First-principles data

* β-Si3N4 (P63/m), interstitial Ta, charge +1, spin 1, about S6 symmetry, nucleus: N with 3 Si at 1.71 to 1.73 Å, 4.46 Å from the atom with the most spin, mean of 6 alike: r²SCAN on HSE06 geometries (remark: in a test radical the isotropic part was over 25% off the all-electron value) ¹⁴N isotropic hyperfine coupling constant 0.55 MHz, dipolar hyperfine coupling T of ¹⁴N (A∥ = A_iso + 2T) 0.10 MHz